crystal, symmetry, case, functional, remark, result
Hf5S2Se8, P-3m1, P-3m1 order with 10% unlike pairs, r2SCAN, -, calculated smallest direct gap 1.453 eV
CaIrO3, Cmcm, at 16 GPa, r2SCAN, -, spin polarisation near the Fermi level -57.46 %
CoNi2PtSi4, Pm, +2% biaxial strain in the (001) plane, SevenNet-l3i5 (machine-learned potential), -, volume 13.0 Å³ per atom
WC-type NbN, P-6m2, +2.4% shear strain between [1-100] and [11-20], PET-OMat-S (machine-learned potential), without LO-TO splitting, top optical phonon 531 cm⁻¹